Calculated properties

We ran r2SCAN+rVV10 shifted to the HSE06 gap on Rb2Cu2USe4 (C2/m) and found that its refractive index at 589 nm nearly normal to the ab plane is 2.44, its 589 nm refractive index along an indicatrix axis inclined at 3° to a is 3.04 and its index of refraction along b at a wavelength of 589 nm is 3.21.